rev-vdW-DF2 run on CH2C(C)CH2/β-Mo2N(001) (mixed Mo/N termination) finished: q_Bader(ads) = -1.32 e, adsorption-induced work function shift Δφ for a surface area of 1.08 nm² per adsorbate = -0.03 eV, wavenumber of the stiffest harmonic adsorbate mode = 3086 cm^-1
scalar-relativistic LDA run on an isolated pair of neutral Tl and Pb atoms, lowest electronic state found, relative to the separate atoms (remark: not checked against measurements; lacks spin-orbit coupling, which matters here) finished: energy relative to the separated atoms at R = 1.2 Å = 175.6 eV, energy relative to the separated atoms at R = 1.3 Å = 114.1 eV, energy relative to the separated atoms at R = 1.4 Å = 73.66 eV, energy relative to the separated atoms at R = 1.5 Å = 47.46 eV, energy relative to the separated atoms at R = 1.6 Å = 30.36 eV, energy relative to the separated atoms at R = 1.8 Å = 11.77 eV
PBEsol on r2SCAN geometries run on B-for-Ta substitution in amorphous TaN, mean over sites (remark: not checked against measurements; a learned potential made the glass; some hops don't start from their lowest state; sites were chosen for an easy hop of the host's atom) finished: migration energy for exchange with a neighbouring Ta vacancy = 1.71 eV
ωB97M-V/SMD//B3LYP-D4 run on second intermediate in the aqueous cleavage of the Si-Si bond of SiH2(OH)-Si(GeH3)3 (a cluster model of SiGe) by HF2⁻, 3 further explicit waters, etchant at 1 mol/L, associative path; at this point: with the bond broken and a new group on the center finished: partial charge on the central Si from IAO population analysis = 1.44 e, IAO charge on the leaving Si = -0.37 e, Si-F Wiberg bond order (new bond) = 0.60